DFT results

An In atom (bonded to 5 O; 3.09 Å from the defect) at interstitial H (charge -1; as H on metal; nearest metals In at 1.7 Å, In at 2.1 Å, In at 3.1 Å, Ga at 3.2 Å and Ga at 3.4 Å) in amorphous oxide with a metal composition of In:Ga:Zn = 4:1:1 was studied in HSE06 on r2SCAN geometries (remark: such values missed their lab check, which had only other elements; a learned potential made the glass; usually not the lowest form at this charge), where its C_Q (e²qQ/h) of ¹¹⁵In equals 237 MHz.

Within LAK on r2SCAN geometries, an In atom (bonded to 5 O; 3.55 Å from the defect) at an O vacancy (charge 0; the missing O was bonded to 1 In, 1 Ga and 2 Zn; nearest metals Zn at 1.7 Å, In at 1.7 Å, Ga at 2.0 Å, Zn at 2.4 Å and Zn at 3.5 Å) in amorphous oxide with a metal composition of In:Ga:Zn = 2:1:3 (remark: such values missed their lab check, which had only other elements; a learned potential made the glass; it may ionize in a larger cell; includes a lasting rearrangement of the glass; the sign means little, as η is near 1) is found to have a C_Q (e²qQ/h) of ¹¹⁵In of 182 MHz.

Within HSE06 on r2SCAN geometries, an In atom (bonded to 5 O; 3.82 Å from the defect) at an O vacancy holding one H (charge +1; as H on metal; the missing O was bonded to 1 In, 1 Ga and 1 Zn; nearest metals Ga at 1.6 Å, In at 2.1 Å, Zn at 2.4 Å, Zn at 3.2 Å and Zn at 3.3 Å) in amorphous oxide with a metal composition of In:Ga:Zn = 1:1:2 (remark: such values missed their lab check, which had only other elements; a learned potential made the glass) is found to have a C_Q (e²qQ/h) of ¹¹⁵In of 221 MHz.

Within r2SCAN with semicore states, an In atom (bonded to 5 O at 2.03 to 2.40 Å) in a-InGaZnO4 (low density, 5.53 g/cc) (defect-free, melt-quenched sample 1) (remark: such values missed their lab check, which had only other elements; a learned potential made the glass; the sign means little, as η is near 1) is found to have a C_Q (e²qQ/h) of ¹¹⁵In of 284 MHz.

An In atom (bonded to 6 O; 2.73 Å from the defect) at interstitial H (charge -1; as a hydroxyl; nearest metals In at 2.6 Å, In at 2.7 Å, In at 2.8 Å, In at 2.9 Å and In at 2.9 Å) in a-InZnO (In:Zn = 5:1) was studied in LAK on r2SCAN geometries (remark: such values missed their lab check, which had only other elements; a learned potential made the glass; it may ionize in a larger cell; metals trap two of the electrons, and in HSE06 such forms are almost never as stable as charge +1; includes a lasting rearrangement of the glass), where its C_Q (e²qQ/h) of ¹¹⁵In equals -338 MHz.

Within r2SCAN with semicore states, an In atom (bonded to 5 O at 2.07 to 2.16 Å) in amorphous oxide with a metal composition of In:Ga:Zn = 3:1:2 (defect-free, melt-quenched sample 3) (remark: such values missed their lab check, which had only other elements; a learned potential made the glass) is found to have a C_Q (e²qQ/h) of ¹¹⁵In of 187 MHz.

An In atom (bonded to 6 O; 2.21 Å from the defect) at an O vacancy (charge +2; the missing O was bonded to 4 In; nearest metals In at 2.2 Å, In at 2.5 Å, In at 2.6 Å, In at 2.6 Å and Zn at 2.9 Å) in a-InZnO (In:Zn = 1:3) was studied in LAK on r2SCAN geometries (remark: such values missed their lab check, which had only other elements; a learned potential made the glass), where its C_Q (e²qQ/h) of ¹¹⁵In equals 316 MHz.

Within LAK on r2SCAN geometries, an In atom (bonded to 6 O; 2.54 Å from the defect) at interstitial H (charge -1; as a hydroxyl; nearest metals Ga at 2.5 Å, In at 2.5 Å, Ga at 2.6 Å, Ga at 3.0 Å and Ga at 3.0 Å) in amorphous oxide with a metal composition of In:Ga:Zn = 2:3:1 (remark: such values missed their lab check, which had only other elements; a learned potential made the glass; it may ionize in a larger cell; metals trap two of the electrons, and in HSE06 such forms are almost never as stable as charge +1) is found to have a C_Q (e²qQ/h) of ¹¹⁵In of 226 MHz.